Relaxed structures from a DFT study of a Si vacancy near the interface of SiO2 on relaxed Si0.75Ge0.25(001)

They can include metastable forms and reference structures, such as a clean host or a free molecule. Learned potentials proposed many of the starting structures, and made any amorphous part.

A periodic cell (Ge24H4O72Si111, charge -1, net moment 1 μB), relaxed in r2SCAN:
211
Lattice="10.9898 0 0 0 10.9898 0 0.0872 0.6446 30.3031" pbc="T T T"
O 10.646 5.222 0.131
H 2.751 8.324 0.057
O 10.958 0.357 0.327
O 5.304 9.106 0.447
O 3.517 10.936 0.399
Ge 6.624 1.177 0.551
Ge 1.756 7.306 0.601
Si 4.711 4.701 0.721
Si 6.58 6.27 0.772
Si 9.898 10.192 0.823
Si 0.988 1.534 0.854
Si 9.506 4.357 0.905
Si 2.763 0.386 1.831
Si 5.778 8.23 1.767
Si 5.615 2.887 1.944
Si 2.906 5.675 1.934
Si 0.137 8.49 1.968
Si 8.227 0.192 2.082
Si 10.836 2.955 2.208
Si 8.23 5.652 2.291
Si 4.185 1.585 3.292
Si 1.472 4.306 3.3
Si 4.243 7.079 3.283
Si 6.975 9.646 3.311
Si 1.576 9.81 3.275
Si 9.723 7.127 3.359
Si 9.557 1.531 3.518
Si 6.958 4.125 3.487
Ge 5.536 11.076 4.639
Ge 0.093 0.11 4.706
Si 2.833 2.933 4.684
Ge 5.544 5.605 4.722
Ge 0.084 5.667 4.709
Si 2.886 8.425 4.679
Si 8.375 8.422 4.76
Si 8.301 2.882 4.914
Ge 1.49 1.536 6.111
Si 4.162 4.247 6.138
Ge 7.008 6.996 6.123
Ge 1.494 7.061 6.117
Si 4.212 9.728 6.11
Ge 6.909 1.457 6.177
Si 9.713 4.28 6.161
Si 9.723 9.743 6.165
Si 0.089 2.903 7.485
Si 5.529 2.881 7.518
Si 2.835 5.626 7.5
Si 8.379 5.629 7.546
Si 0.088 8.389 7.544
Si 5.584 8.373 7.476
Si 2.861 11.079 7.48
Si 8.347 11.091 7.521
Si 9.717 1.518 8.826
Si 1.472 4.239 8.838
Si 6.969 4.243 8.843
Si 4.213 7.005 8.842
Si 6.981 9.697 8.845
Si 4.187 1.469 8.853
Si 9.724 7.014 8.935
Si 1.529 9.703 8.886
Si 2.82 2.851 10.155
Si 8.364 2.89 10.163
Ge 5.551 5.604 10.243
Ge 5.571 11.038 10.229
Ge 0.114 11.104 10.206
Ge 0.135 5.591 10.296
Si 2.903 8.33 10.277
Si 8.317 8.386 10.262
Ge 7.044 1.478 11.549
Si 4.177 4.123 11.55
Ge 1.486 1.548 11.644
Si 9.656 4.224 11.609
Si 9.753 9.705 11.586
Ge 6.894 7.062 11.704
Si 4.22 9.677 11.702
Ge 1.642 6.903 11.778
Si 5.594 2.817 12.855
Si 8.292 5.602 12.944
Si 0.088 8.301 12.941
Si 8.483 11.166 12.917
Si 11.025 2.915 12.996
Si 2.863 11.094 12.973
Si 2.977 5.286 13.175
Si 5.602 8.477 13.226
Si 6.737 4.361 14.195
Si 1.383 9.754 14.229
Si 4.297 1.472 14.279
Si 9.641 1.633 14.341
Si 9.707 6.92 14.282
Si 7.159 9.859 14.259
Si 1.426 4.072 14.47
Ge 4.652 5.445 14.987
Si 8.229 3.132 15.538
Ge 4.784 7.796 15.528
Si 8.416 8.387 15.569
Si 2.738 2.45 15.727
Ge 10.974 11.115 15.666
Ge 5.866 11.258 15.668
Ge 0.192 5.765 15.799
Si 2.658 9.031 16.071
H 5.002 10.418 16.615
Si 2.049 11.338 16.816
Si 3.971 4.078 16.854
Si 10.051 9.336 16.908
Si 7.178 1.736 17.02
Ge 9.62 4.331 17.049
Si 6.756 7.704 17.039
Si 0.894 7.804 17.062
H 10.444 3.22 17.709
O 7.211 6.374 17.922
O 8.37 1.137 18.006
O 3.047 4.942 17.962
Si 5.4 2.703 18.151
O 6.526 8.857 18.183
O 9.562 9.819 18.426
O 2.057 11.363 18.488
O 4.383 1.485 18.59
Si 8.456 5.619 18.686
O 1.044 7.533 18.701
Si 8.821 11.071 19.136
Si 2.95 1.433 19.333
O 2.146 2.831 19.251
Si 2.215 4.43 19.258
O 0.706 5.006 19.26
O 9.604 6.627 19.298
O 5.752 3.361 19.591
Si 0.203 6.508 19.623
Si 6.493 9.31 19.717
O 7.471 10.583 19.908
O 7.846 4.87 20.003
O 9.812 0.775 20.23
O 4.963 9.664 20.162
Si 6.447 4.361 20.623
O 2.916 4.907 20.633
O 7.004 8.13 20.725
O 5.438 5.598 20.846
O 3.617 7.454 20.787
O 3.186 1.103 20.897
O 0.568 6.754 21.176
Si 3.936 5.952 21.291
Si 4.13 8.887 21.326
Si 10.31 11.376 21.721
O 2.842 9.704 21.827
O 9.985 9.809 21.935
O 0.899 0.579 21.965
O 6.677 3.549 22
Si 2.476 11.264 22.085
Si 6.716 8.081 22.324
O 5.198 8.629 22.546
Si 0.262 6.59 22.742
O 9.509 1.242 22.83
O 3.817 5.868 22.899
O 6.926 6.593 22.897
O 9.948 7.477 23.053
O 7.764 9.031 23.103
O 10.768 5.104 23.175
Si 9.377 8.962 23.159
Si 6.297 3.177 23.523
O 3.02 0.626 23.564
O 1.568 6.97 23.638
O 4.981 2.269 23.667
O 7.482 2.295 24.137
Si 9.016 1.865 24.233
Si 2.962 6.333 24.193
O 6.088 4.56 24.347
Si 6.986 5.908 24.362
Si 9.96 4.748 24.535
Si 3.961 1.435 24.6
O 9.9 3.149 24.598
O 8.504 5.443 24.632
O 9.847 9.469 24.589
O 2.723 5.041 25.119
O 3.793 7.406 25.08
O 3.038 2.474 25.416
O 6.398 6.982 25.43
O 9.132 0.822 25.454
O 4.704 11.493 25.714
O 10.8 5.253 25.812
Si 9.95 10.477 25.81
O 0.537 10.784 25.992
Si 5.028 7.539 26.134
Si 3.144 3.894 26.164
O 5.13 9.081 26.612
O 4.601 4.105 26.835
Si 4.455 10.508 26.998
O 9.355 9.795 27.152
O 2.853 10.35 27.165
O 2.164 3.908 27.423
Si 10.578 5.19 27.404
Si 1.372 10.92 27.37
O 4.801 6.633 27.457
O 1.313 1.47 27.79
O 9.086 5.715 27.752
O 10.719 3.671 27.994
Si 5.127 5.126 27.977
O 0.692 6.195 28.049
O 6.704 4.789 28.089
Si 1.178 2.985 28.283
O 5.014 11.053 28.437
O 0.621 10.017 28.483
Si 10.057 9.531 28.586
Si 7.941 5.476 28.863
O 10.11 7.997 29.038
O 4.451 4.958 29.438
Si 0.339 6.983 29.431
O 7.373 6.848 29.548
H 7.435 2.356 29.627
O 9.264 10.345 29.727
O 1.574 3.026 29.84
O 8.543 4.5 30.026
Si 5.069 11.197 30.085

A periodic cell (Ge24H4O72Si111, charge -1, net moment 1 μB), relaxed in r2SCAN:
211
Lattice="10.9898 0 0 0 10.9898 0 0.0872 0.6446 30.3031" pbc="T T T"
H 2.763 8.32 0.004
O 10.671 5.218 0.091
O 10.953 0.357 0.284
O 5.31 9.115 0.412
O 3.536 10.951 0.354
Ge 6.643 1.188 0.519
Ge 1.761 7.298 0.524
Si 4.724 4.689 0.685
Si 6.596 6.257 0.704
Si 0.985 1.528 0.817
Si 9.903 10.181 0.774
Si 9.534 4.354 0.868
Si 5.806 8.222 1.705
Si 2.772 0.395 1.779
Si 5.635 2.892 1.913
Si 2.914 5.68 1.871
Si 0.153 8.485 1.906
Si 8.242 0.195 2.035
Si 10.853 2.958 2.172
Si 8.245 5.66 2.232
Si 4.193 1.592 3.245
Si 4.262 7.079 3.213
Si 1.587 9.813 3.214
Si 1.487 4.316 3.25
Si 9.734 7.134 3.303
Si 6.985 9.649 3.255
Si 6.977 4.142 3.437
Si 9.567 1.536 3.468
Ge 0.114 0.125 4.648
Ge 5.551 0.1 4.586
Si 2.847 2.948 4.642
Si 2.917 8.44 4.609
Ge 5.561 5.624 4.666
Ge 0.103 5.684 4.653
Si 8.385 8.435 4.707
Si 8.318 2.899 4.861
Ge 1.53 7.081 6.034
Ge 6.921 1.477 6.111
Ge 1.492 1.558 6.057
Si 4.187 4.269 6.082
Si 9.731 4.301 6.101
Ge 7.008 7.017 6.067
Si 4.219 9.755 6.053
Si 9.735 9.769 6.098
Si 0.1 2.93 7.442
Si 2.86 5.661 7.433
Si 0.134 8.42 7.445
Si 5.599 8.409 7.423
Si 2.866 11.117 7.425
Si 5.55 2.892 7.462
Si 8.382 5.651 7.479
Si 8.366 11.134 7.458
Si 4.194 1.497 8.803
Si 9.723 1.548 8.795
Si 6.987 4.25 8.788
Si 1.493 4.28 8.771
Si 4.222 7.044 8.786
Si 9.769 7.05 8.8
Si 1.51 9.763 8.824
Si 6.993 9.756 8.777
Si 2.831 2.891 10.107
Si 8.425 8.466 10.106
Si 8.37 2.906 10.158
Ge 0.141 5.639 10.195
Ge 5.589 5.638 10.16
Si 2.88 8.391 10.196
Ge 5.574 11.081 10.19
Ge 0.119 11.159 10.199
Si 4.178 4.192 11.481
Si 9.737 4.247 11.545
Ge 7.069 7.098 11.461
Ge 7.005 1.516 11.553
Ge 1.519 1.59 11.627
Si 4.212 9.696 11.637
Si 9.723 9.783 11.58
Ge 1.563 6.998 11.668
Si 8.384 5.659 12.824
Si 5.555 2.89 12.854
Si 0.063 8.384 12.947
Si 5.705 8.371 12.947
Si 0.081 2.974 13.014
Si 2.936 5.479 13.005
Si 8.359 11.147 12.971
Si 2.919 11.174 12.98
Si 6.74 4.533 14.043
Ge 4.902 6.383 14.098
Si 1.336 9.907 14.191
Si 9.528 1.743 14.313
Si 9.665 6.988 14.288
Si 6.952 9.828 14.329
Si 4.36 1.516 14.351
Si 1.493 4.239 14.469
Si 8.097 3.246 15.587
Si 8.235 8.339 15.611
Ge 10.86 11.238 15.65
Si 2.858 2.708 15.738
Ge 0.155 5.841 15.82
Ge 5.537 11.012 15.876
H 3.831 8.8 16.153
Si 2.443 9.334 16.162
Ge 4.655 6.478 16.451
Si 1.938 0.601 16.827
Si 7.005 1.648 16.907
Si 9.921 9.377 16.874
Ge 9.635 4.337 17.117
Si 0.813 7.893 17.077
Si 4.017 4.28 17.17
Si 6.722 7.421 17.23
H 10.537 3.194 17.607
O 8.238 1.158 17.951
Si 5.417 2.724 18.232
O 7.355 6.26 18.183
O 6.419 8.693 18.224
O 2.921 4.792 18.315
O 9.464 9.861 18.395
O 1.938 0.53 18.493
O 1.033 7.579 18.701
O 4.224 1.724 18.765
Si 8.608 5.561 18.926
Si 8.691 11.104 19.089
Si 2.806 1.482 19.471
O 0.624 5.072 19.525
O 9.635 6.714 19.471
O 6.187 3.155 19.601
Si 2.067 4.367 19.598
O 1.871 2.786 19.663
Si 0.238 6.634 19.734
Si 6.41 9.258 19.723
O 7.348 10.566 19.842
O 9.69 0.774 20.213
O 4.884 9.606 20.191
O 8.01 4.861 20.277
Si 6.587 4.225 20.712
O 5.407 5.329 20.826
O 3.713 7.334 20.84
O 6.962 8.13 20.776
O 3.126 0.944 20.956
O 2.816 4.846 20.951
O 0.667 7.008 21.245
Si 3.993 5.841 21.397
Si 4.1 8.812 21.375
Si 10.204 11.307 21.681
O 9.831 9.74 21.838
O 2.773 9.567 21.892
O 0.804 11.426 21.976
O 6.752 3.438 22.111
Si 2.386 11.13 22.131
Si 6.675 8.052 22.369
O 5.175 8.639 22.607
O 9.415 1.138 22.83
Si 0.361 6.685 22.785
O 6.832 6.532 22.885
O 3.981 5.882 23.012
O 10.858 5.176 23.112
O 10.043 7.525 23.194
O 7.744 8.925 23.203
Si 9.355 8.963 23.163
O 2.951 0.556 23.592
Si 6.316 3.083 23.617
O 4.972 2.204 23.693
O 1.678 6.996 23.684
Si 9.03 1.847 24.224
O 7.465 2.181 24.28
Si 3.045 6.333 24.251
O 9.895 3.181 24.366
O 6.136 4.485 24.42
Si 9.991 4.771 24.421
Si 6.99 5.862 24.351
O 8.539 5.467 24.543
O 9.857 9.649 24.501
Si 3.923 1.369 24.596
O 2.758 5.021 25.136
O 3.834 7.403 25.174
O 3.028 2.433 25.414
O 6.442 6.935 25.446
O 9.332 0.953 25.533
O 10.809 5.187 25.748
O 4.671 11.423 25.704
Si 10.044 10.53 25.796
O 0.649 10.699 25.998
Si 3.164 3.853 26.156
Si 5.1 7.511 26.183
O 5.22 9.05 26.67
O 4.621 4.052 26.828
Si 4.499 10.465 27.014
O 9.409 9.806 27.102
Si 10.585 5.13 27.336
O 2.912 10.263 27.259
O 2.185 3.879 27.415
Si 1.435 10.863 27.399
O 4.874 6.589 27.495
O 9.094 5.653 27.695
O 1.37 1.423 27.79
O 10.732 3.612 27.932
Si 5.156 5.061 27.97
O 0.688 6.148 27.988
O 6.727 4.701 28.093
Si 1.194 2.945 28.251
O 5.078 11.081 28.416
Si 10.07 9.512 28.547
O 0.638 9.993 28.506
Si 7.966 5.425 28.822
O 10.11 7.967 28.966
O 4.461 4.889 29.423
Si 0.344 6.957 29.356
O 7.397 6.808 29.488
H 7.448 2.359 29.589
O 9.263 10.315 29.689
O 1.568 3.025 29.812
O 8.582 4.472 29.997
Si 5.095 11.213 30.058

A periodic cell (Ge24H4O72Si111, charge -2), relaxed in r2SCAN:
211
Lattice="10.9898 0 0 0 10.9898 0 0.0872 0.6446 30.3031" pbc="T T T"
O 10.693 5.188 0.077
O 10.977 0.336 0.294
O 5.337 9.095 0.397
O 3.554 10.933 0.354
Ge 6.664 1.169 0.523
Ge 1.787 7.284 0.54
Si 4.747 4.676 0.696
Si 6.615 6.249 0.722
Si 1.01 1.508 0.826
Si 9.927 10.167 0.804
Si 9.553 4.338 0.868
Si 5.82 8.216 1.712
Si 2.8 0.373 1.79
Si 5.658 2.875 1.918
Si 2.941 5.664 1.884
Si 0.181 8.471 1.925
Si 8.262 0.182 2.051
Si 10.876 2.944 2.174
Si 8.274 5.645 2.237
Si 4.287 7.071 3.221
Si 1.622 9.796 3.227
Si 4.218 1.575 3.252
Si 1.512 4.299 3.257
Si 9.762 7.117 3.315
Si 7.006 9.631 3.264
Si 7.008 4.121 3.44
Si 9.594 1.523 3.478
Ge 0.134 0.102 4.649
Si 2.872 2.931 4.643
Si 2.946 8.42 4.623
Ge 5.574 11.069 4.594
Ge 5.587 5.601 4.662
Ge 0.126 5.661 4.662
Si 8.411 8.415 4.711
Si 8.346 2.882 4.869
Ge 1.558 7.057 6.047
Ge 1.517 1.538 6.059
Ge 6.951 1.454 6.12
Si 4.214 4.246 6.084
Si 9.757 4.278 6.115
Ge 7.037 6.993 6.07
Si 4.248 9.733 6.069
Si 9.761 9.743 6.104
Si 0.128 2.906 7.449
Si 2.893 5.63 7.441
Si 5.63 8.382 7.431
Si 2.89 11.099 7.427
Si 5.575 2.869 7.465
Si 8.411 5.628 7.484
Si 0.155 8.397 7.452
Si 8.397 11.105 7.464
Si 4.219 1.474 8.806
Si 9.75 1.524 8.799
Si 1.535 4.241 8.782
Si 7.017 4.223 8.788
Si 4.247 7.02 8.793
Si 9.799 7.022 8.808
Si 1.539 9.74 8.826
Si 7.032 9.722 8.785
Si 2.862 2.853 10.13
Si 8.463 8.432 10.121
Si 8.399 2.881 10.158
Ge 0.175 5.603 10.193
Ge 5.614 5.607 10.161
Si 2.903 8.367 10.204
Ge 5.604 11.049 10.185
Ge 0.15 11.133 10.201
Ge 7.033 1.486 11.548
Si 4.202 4.173 11.494
Si 9.77 4.215 11.544
Ge 7.102 7.057 11.464
Si 4.245 9.669 11.643
Si 9.782 9.74 11.589
Ge 1.548 1.544 11.654
Ge 1.592 6.97 11.67
Si 5.601 2.874 12.85
Si 8.419 5.618 12.82
Si 5.704 8.302 12.94
Si 8.418 11.132 12.944
Si 0.114 2.952 13.018
Si 2.978 5.473 13.019
Si 0.127 8.362 12.979
Si 2.923 11.092 13.011
Si 6.773 4.514 14.054
Ge 4.929 6.345 14.185
Si 4.292 1.565 14.319
Si 9.592 1.687 14.318
Si 9.684 6.964 14.28
Si 1.486 9.742 14.317
Si 7.051 9.732 14.253
Si 1.513 4.245 14.467
Si 8.162 3.223 15.532
Si 8.256 8.283 15.637
Ge 5.796 11.203 15.639
Ge 10.966 11.154 15.643
Si 2.846 2.753 15.787
Ge 0.168 5.83 15.823
Ge 2.824 8.998 16.279
Si 4.401 6.782 16.42
H 4.893 10.348 16.551
Si 2.043 0.537 16.797
Si 9.96 9.347 16.876
Si 7.058 1.752 16.954
Ge 9.629 4.334 17.091
Si 3.992 4.474 17.118
Si 0.848 7.865 17.084
Si 6.593 7.414 17.171
H 10.496 3.198 17.652
O 8.228 1.2 18.016
O 7.243 6.23 18.111
Si 5.367 2.835 18.175
O 6.447 8.715 18.189
O 2.896 4.833 18.331
O 9.476 9.881 18.381
O 1.962 0.498 18.478
O 4.198 1.784 18.67
O 1.001 7.541 18.721
Si 8.528 5.569 18.847
Si 8.703 11.099 19.102
Si 2.809 1.494 19.421
O 9.571 6.705 19.41
O 0.566 5.04 19.537
O 1.856 2.783 19.638
O 6.109 3.175 19.591
Si 2.029 4.369 19.587
Si 0.167 6.604 19.717
Si 6.424 9.24 19.695
O 7.367 10.541 19.856
O 9.693 0.764 20.238
O 7.957 4.877 20.22
O 4.895 9.587 20.163
Si 6.548 4.243 20.685
O 6.957 8.093 20.741
O 5.372 5.347 20.833
O 3.665 7.335 20.828
O 3.166 0.972 20.913
O 2.768 4.844 20.955
O 0.575 6.984 21.237
Si 4.096 8.806 21.342
Si 3.947 5.843 21.386
Si 10.236 11.31 21.694
O 0.838 0.468 21.948
O 2.79 9.592 21.862
O 9.887 9.74 21.88
O 6.749 3.454 22.082
Si 2.421 11.159 22.088
Si 6.674 8.034 22.333
O 5.171 8.612 22.573
Si 0.319 6.667 22.782
O 9.461 1.138 22.857
O 6.853 6.525 22.874
O 3.955 5.886 23.003
O 10.823 5.158 23.12
O 7.732 8.936 23.149
O 10.014 7.512 23.225
Si 9.343 8.958 23.173
O 2.972 0.57 23.562
Si 6.322 3.09 23.587
O 4.988 2.198 23.671
O 1.648 6.979 23.667
Si 9.04 1.844 24.241
O 7.478 2.196 24.249
Si 3.021 6.33 24.242
Si 6.981 5.858 24.343
O 9.908 3.171 24.426
O 6.122 4.484 24.398
Si 9.981 4.764 24.446
O 9.782 9.621 24.543
Si 3.938 1.373 24.578
O 8.521 5.445 24.568
O 2.748 5.022 25.137
O 3.808 7.404 25.165
O 3.047 2.439 25.399
O 6.419 6.934 25.426
O 9.297 0.94 25.553
O 4.68 11.426 25.691
O 10.811 5.207 25.755
Si 10.008 10.516 25.821
O 0.618 10.681 25.991
Si 3.172 3.854 26.152
Si 5.08 7.509 26.169
O 5.206 9.05 26.65
O 4.629 4.061 26.822
Si 4.495 10.468 27.001
O 9.393 9.803 27.139
O 2.903 10.276 27.226
Si 10.598 5.143 27.346
O 2.197 3.865 27.414
Si 1.422 10.859 27.382
O 4.866 6.592 27.486
O 9.107 5.664 27.704
O 1.346 1.421 27.759
O 10.744 3.623 27.936
Si 5.165 5.068 27.97
O 0.709 6.156 27.987
O 6.738 4.717 28.079
Si 1.198 2.938 28.25
O 5.074 11.069 28.407
O 0.646 9.987 28.501
Si 10.079 9.503 28.573
Si 7.975 5.428 28.828
O 10.131 7.957 28.984
O 4.48 4.891 29.424
Si 0.37 6.949 29.37
O 7.406 6.808 29.497
H 7.469 2.337 29.59
O 9.28 10.3 29.72
O 1.586 2.995 29.806
O 8.59 4.467 29.995
Si 5.112 11.197 30.056
H 2.87 8.944 30.295

A periodic cell (Ge24H4O72Si111, charge -2), relaxed in r2SCAN:
211
Lattice="10.9898 0 0 0 10.9898 0 0.0872 0.6446 30.3031" pbc="T T T"
H 2.764 8.312 0
O 10.673 5.209 0.088
O 10.956 0.352 0.279
O 5.315 9.106 0.407
O 3.539 10.943 0.351
Ge 6.644 1.183 0.522
Ge 1.764 7.292 0.531
Si 4.73 4.684 0.687
Si 6.601 6.253 0.706
Si 0.989 1.521 0.816
Si 9.906 10.177 0.775
Si 9.538 4.348 0.872
Si 5.808 8.217 1.709
Si 2.776 0.389 1.78
Si 5.636 2.888 1.918
Si 2.92 5.673 1.876
Si 0.154 8.481 1.911
Si 8.245 0.189 2.038
Si 10.858 2.951 2.174
Si 8.248 5.654 2.234
Si 4.193 1.589 3.248
Si 4.265 7.075 3.219
Si 1.589 9.81 3.218
Si 1.489 4.312 3.255
Si 9.735 7.13 3.308
Si 6.986 9.644 3.258
Si 6.979 4.137 3.443
Si 9.57 1.532 3.472
Si 2.848 2.943 4.648
Si 2.918 8.436 4.614
Ge 5.551 11.085 4.587
Ge 0.114 0.121 4.656
Ge 5.563 5.619 4.673
Ge 0.103 5.679 4.658
Si 8.386 8.431 4.713
Si 8.32 2.893 4.868
Ge 1.528 7.079 6.041
Ge 6.92 1.47 6.117
Ge 1.492 1.555 6.066
Si 4.187 4.264 6.09
Si 9.732 4.297 6.109
Ge 7.009 7.014 6.077
Si 4.221 9.751 6.057
Si 9.734 9.764 6.107
Si 2.859 5.659 7.441
Si 5.599 8.407 7.433
Si 2.867 11.111 7.432
Si 0.1 2.928 7.454
Si 5.549 2.885 7.471
Si 8.384 5.647 7.489
Si 0.132 8.417 7.456
Si 8.364 11.127 7.468
Si 4.19 1.492 8.815
Si 9.722 1.544 8.804
Si 6.987 4.243 8.796
Si 1.493 4.281 8.784
Si 4.22 7.042 8.794
Si 9.769 7.046 8.815
Si 1.512 9.76 8.831
Si 6.992 9.75 8.794
Si 2.826 2.889 10.12
Si 8.428 8.463 10.128
Si 8.369 2.899 10.17
Ge 0.142 5.639 10.213
Ge 5.588 5.63 10.168
Si 2.88 8.389 10.207
Ge 5.568 11.074 10.206
Ge 0.118 11.156 10.207
Si 4.181 4.186 11.495
Ge 7.068 7.085 11.475
Ge 7 1.509 11.563
Ge 1.513 1.588 11.641
Si 9.737 4.241 11.558
Si 9.738 9.776 11.601
Ge 1.564 7.006 11.687
Si 4.204 9.692 11.66
Si 8.391 5.655 12.841
Si 5.554 2.883 12.872
Si 0.077 2.97 13.03
Si 2.933 5.475 13.014
Si 0.097 8.411 12.986
Si 5.697 8.354 12.96
Si 8.359 11.141 12.977
Si 2.888 11.157 12.996
Si 6.736 4.534 14.059
Ge 4.89 6.377 14.13
Si 9.518 1.734 14.324
Si 9.689 6.986 14.293
Si 6.965 9.798 14.326
Si 1.393 9.878 14.288
Si 4.332 1.508 14.353
Si 1.49 4.253 14.479
Si 8.095 3.237 15.587
Si 8.261 8.33 15.622
Ge 10.865 11.232 15.646
Si 2.831 2.704 15.748
Ge 0.198 5.884 15.84
Ge 5.52 10.969 15.851
Ge 2.892 9.34 16.161
Si 4.728 6.383 16.454
Si 1.946 0.577 16.799
Si 7.031 1.605 16.892
Si 9.972 9.358 16.875
Si 0.942 7.981 17.033
Si 4.089 4.224 17.144
Ge 9.666 4.327 17.078
H 3.577 7.102 17.055
Si 6.739 7.381 17.212
H 10.557 3.176 17.572
O 8.269 1.118 17.934
Si 5.444 2.655 18.217
O 7.398 6.24 18.173
O 6.404 8.648 18.214
O 3.069 4.782 18.347
O 9.502 9.828 18.406
O 1.908 0.525 18.483
O 4.245 1.651 18.733
O 1.062 7.618 18.682
Si 8.65 5.524 18.9
Si 8.718 11.07 19.073
Si 2.817 1.454 19.435
O 0.708 5.083 19.453
O 9.674 6.668 19.47
O 1.927 2.788 19.642
O 6.158 3.111 19.616
Si 2.14 4.366 19.575
Si 0.286 6.634 19.681
Si 6.422 9.231 19.701
O 7.369 10.532 19.822
O 9.696 0.76 20.21
O 8.026 4.816 20.245
O 4.905 9.595 20.191
Si 6.603 4.197 20.69
O 5.436 5.316 20.827
O 3.738 7.321 20.845
O 6.975 8.109 20.767
O 3.136 0.927 20.932
O 2.836 4.834 20.966
O 0.696 6.975 21.216
Si 4.021 5.825 21.394
Si 4.12 8.801 21.37
Si 10.222 11.299 21.669
O 9.853 9.732 21.839
O 2.794 9.555 21.894
O 0.82 11.415 21.973
O 6.778 3.43 22.106
Si 2.404 11.12 22.11
Si 6.692 8.04 22.357
O 5.195 8.631 22.607
O 9.442 1.134 22.825
Si 0.381 6.661 22.75
O 6.848 6.522 22.883
O 4.013 5.869 23.014
O 10.87 5.157 23.105
O 10.067 7.506 23.168
O 7.766 8.908 23.193
Si 9.376 8.942 23.151
O 2.969 0.553 23.576
Si 6.337 3.074 23.605
O 4.99 2.196 23.689
O 1.693 6.971 23.663
Si 9.047 1.837 24.217
Si 3.061 6.319 24.237
O 7.481 2.166 24.273
Si 7.003 5.853 24.346
O 9.904 3.174 24.382
O 6.159 4.471 24.419
Si 10.005 4.766 24.417
O 8.554 5.466 24.544
O 9.869 9.612 24.503
Si 3.938 1.36 24.583
O 2.773 5.011 25.13
O 3.837 7.394 25.169
O 3.043 2.422 25.409
O 6.447 6.922 25.443
O 9.345 0.931 25.52
O 10.821 5.187 25.745
O 4.68 11.413 25.698
Si 10.054 10.508 25.788
O 0.659 10.681 25.991
Si 3.176 3.842 26.15
Si 5.104 7.5 26.175
O 5.225 9.04 26.665
O 4.63 4.043 26.828
Si 4.507 10.457 27.009
O 9.418 9.796 27.1
Si 10.593 5.128 27.333
O 2.919 10.258 27.254
O 2.192 3.867 27.406
Si 1.441 10.854 27.393
O 4.877 6.581 27.49
O 9.101 5.648 27.694
O 1.369 1.415 27.778
O 10.739 3.608 27.926
Si 5.163 5.055 27.97
O 0.696 6.142 27.989
O 6.734 4.698 28.09
Si 1.199 2.937 28.245
O 5.084 11.072 28.413
Si 10.078 9.506 28.547
O 0.647 9.986 28.503
Si 7.973 5.421 28.823
O 10.118 7.96 28.965
O 4.467 4.884 29.422
Si 0.352 6.951 29.36
O 7.403 6.803 29.487
H 7.445 2.353 29.589
O 9.27 10.31 29.686
O 1.573 3.014 29.805
O 8.588 4.466 29.995
Si 5.1 11.205 30.058
